First-principles data

tetragonal B2NP (P-4m2, #115), -1.6% equibiaxial strain in (001) / PBE+D3 / mean electron mass 0.27 electron masses
orthorhombic AlBGaP3 (C2221, #20) / PBE / mean electron mass 0.34 electron masses
monoclinic AlGaIn2O6 (Cm, #8) / PBE / mean electron mass 0.22 electron masses
tetragonal GeN8Si5 (I-4, #82), +2% equibiaxial strain in (110) / GFN1-xTB (tight binding) / mean electron mass 0.89 electron masses
monoclinic AlAs3GaIn (Cm, #8), under uniaxial strain of -0.5% in the [001] direction / PBEsol / mean electron mass 0.04 electron masses
trigonal HfO6Ti2 (P-3m1, #164), constrained to the HfZr2O6 lattice / LDA / mean electron mass 1.62 electron masses
wurtzite AlN (P63mc, #186) / r²SCAN+D3(BJ) / mean electron mass 0.31 electron masses
cubic perovskite GeO3Ti / PBEsol / mean electron mass 0.27 electron masses
monoclinic Al6N8SnZn (Pm, #6) / PBE / mean electron mass 0.26 electron masses
trigonal CaMoO6Ti (P312, #149) / LAK / mean electron mass 2.49 electron masses
monoclinic Cd4MgTe6Zn (Cm, #8), +1% equibiaxial strain in (001) / LDA / mean electron mass 0.07 electron masses
rhombohedral Ge3Si11 (R3m, #160), under uniaxial strain of -1% in the [0001] direction / GFN1-xTB (tight binding) / mean electron mass 0.37 electron masses